DFT results

Formula; Symmetry; Functional; Remark; Result
monoclinic Au2Ag2Nb; Cm; hybrid DFT (HSE06); -; calculated VBM–CBM gap 0.00 eV
trigonal FeInCaF6; P3m1; hybrid DFT (HSE06); -; wavenumber of the lowest-lying optical phonon at the Brillouin zone centre (negative if imaginary) -116.7 cm-1
trigonal NiCrSe2; P-31m; DFT (LDA); not the ground state; total magnetic moment per atom 0.54 μB/atom
hexagonal Al6ZrSc2; P6/mmm; DFT-PBEsol; -; bulk modulus K 97 GPa